With HSE06 on r2SCAN geometries, we obtain for a Ga atom (bonded to 4 O; 2.54 Å from the defect) at two interstitial H from a split H2 (charge 0; as one H on metal and a hydroxyl; the metals nearest to either H are Ga at 1.6 Å, Ga at 2.4 Å, Ga at 2.5 Å, Zn at 2.8 Å and Ga at 3.0 Å) in amorphous gallium zinc oxide with an atomic Ga:Zn ratio of 5:1 (remark: such values missed their lab check; a learned potential made the glass) a gallium-71 quadrupolar coupling C_Q of 20.3 MHz. With DFT (r2SCAN), we obtain for a Ga atom (bonded to 5 O; 3.83 Å from the defect) at an O vacancy (charge +2; the missing O was bonded to 1 In, 2 Ga and 1 Zn; nearest metals Ga at 1.9 Å, Zn at 2.2 Å, In at 2.3 Å, Ga at 2.4 Å and Ga at 3.5 Å) in In-Ga-Zn oxide (amorphous, 1:4:1 metal atomic ratio) (remark: such values missed their lab check; a learned potential made the glass; includes a lasting rearrangement of the glass) a gallium-71 quadrupolar coupling C_Q of 20.1 MHz and an EFG tensor asymmetry of 0.72. Calculations on a Ga atom (neighbours O at 1.85, 1.86, 1.92 and 1.96 Å; nearest metal Ga at 3.03 Å; 3.26 Å from the defect) at interstitial H (charge +1; as a hydroxyl; nearest metals Ga at 2.4 Å, Ga at 2.5 Å, Ga at 2.8 Å, Ga at 3.0 Å and Ga at 3.1 Å) in amorphous Ga2O3 with LAK on r2SCAN geometries (remark: such values missed their lab check; a learned potential made the glass; includes a lasting rearrangement of the glass) yield a gallium-71 quadrupolar coupling C_Q of 15.7 MHz and an EFG tensor asymmetry of 0.62. With r2SCAN with semicore states, we obtain for a Ga atom (bonded to 6 O at 1.92 to 2.16 Å) in amorphous indium gallium oxide with an atomic In:Ga ratio of 1:2 (sample 8, generated by quenching, no defect introduced) (remark: such values missed their lab check; a learned potential made the glass) a gallium-71 quadrupolar coupling C_Q of 17.6 MHz. Calculations on a Ga atom (bonded to 4 O; 2.97 Å from the defect) at interstitial H (charge +1; as a hydroxyl; nearest metals In at 2.7 Å, In at 2.7 Å, In at 2.8 Å, Ga at 3.0 Å and Ga at 3.4 Å) in amorphous indium gallium oxide with an atomic In:Ga ratio of 1:1 with DFT (r2SCAN) (remark: such values missed their lab check; a learned potential made the glass) yield a gallium-71 quadrupolar coupling C_Q of 17.5 MHz and an EFG tensor asymmetry of 0.85. Calculations on a Ga atom (bonded to 4 O; 3.66 Å from the defect) at an O vacancy holding one H (charge +1; as H on metal; the missing O was bonded to 1 In and 2 Ga; nearest metals Ga at 1.8 Å, In at 2.3 Å, Ga at 3.0 Å, Ga at 3.6 Å and Ga at 3.7 Å) in amorphous In-Ga oxide (In:Ga = 1:5) with DFT (r2SCAN) (remark: such values missed their lab check; a learned potential made the glass; includes a lasting rearrangement of the glass) yield a gallium-71 quadrupolar coupling C_Q of 11.2 MHz and an EFG tensor asymmetry of 0.81. Calculations on a Ga atom (bonded to 4 O at 1.81 to 1.87 Å) (the lower in coupling of 2 such) in In-Ga-Zn oxide (amorphous, 1:3:2 metal atomic ratio) (sample 8, generated by quenching, no defect introduced) with r2SCAN with semicore states (remark: such values missed their lab check; a learned potential made the glass) yield a gallium-71 quadrupolar coupling C_Q of -15.5 MHz. Calculations on a Ga atom (bonded to 4 O; 3.70 Å from the defect) at an O vacancy with one H 2.3 Å away (charge -1; as H on metal; the missing O was bonded to 2 Ga and 1 Zn; the metals nearest to the vacant site are Zn at 1.2 Å, Ga at 1.7 Å, Ga at 2.5 Å, Ga at 3.0 Å and Ga at 3.1 Å) in amorphous gallium zinc oxide with an atomic Ga:Zn ratio of 2:1 with DFT (r2SCAN) (remark: such values missed their lab check; a learned potential made the glass; metals trap two of the electrons; the sign means little, as η is near 1) yield a gallium-71 quadrupolar coupling C_Q of 17.9 MHz and an EFG tensor asymmetry of 0.90. Calculations on a Ga atom (bonded to 4 O; to 5 O without the defect; 2.51 Å from the defect) at an O vacancy (charge +2; the missing O was bonded to 2 Ga and 2 Zn; nearest metals Zn at 2.1 Å, Ga at 2.5 Å, Ga at 2.6 Å, Ga at 2.6 Å and Zn at 2.7 Å) in amorphous gallium zinc oxide with an atomic Ga:Zn ratio of 1:2 with LAK on r2SCAN geometries (remark: such values missed their lab check; a learned potential made the glass) yield a gallium-71 quadrupolar coupling C_Q of -13.4 MHz. Calculations on a Ga atom (bonded to 4 O; 3.45 Å from the defect) at interstitial H (charge -1; as H on metal; nearest metals In at 2.0 Å, In at 2.0 Å, Ga at 2.6 Å, Zn at 3.2 Å and In at 3.3 Å) in In-Ga-Zn oxide (amorphous, 2:3:1 metal atomic ratio) with HSE06 on r2SCAN geometries (remark: such values missed their lab check; a learned potential made the glass; usually not the lowest form at this charge) yield a gallium-71 quadrupolar coupling C_Q of 10.0 MHz. With DFT (r2SCAN), we obtain for a Ga atom (bonded to 5 O; to 4 O without the defect; 2.43 Å from the defect) at interstitial H (charge +1; as a hydroxyl; nearest metals Ga at 2.4 Å, Ga at 2.4 Å, Zn at 2.6 Å, Zn at 2.7 Å and In at 2.8 Å) in In-Ga-Zn oxide (amorphous, 1:2:1 metal atomic ratio) (remark: such values missed their lab check; a learned potential made the glass) a gallium-71 quadrupolar coupling C_Q of 19.8 MHz and an EFG tensor asymmetry of 0.63. Calculations on a Ga atom (bonded to 4 O at 1.82 to 1.92 Å) in amorphous In-Ga-Zn oxide (In:Ga:Zn = 1:3:6) (defect-free, quenched sample 7) with LAK on r2SCAN geometries (remark: such values missed their lab check; a learned potential made the glass) yield a gallium-71 quadrupolar coupling C_Q of 16.6 MHz.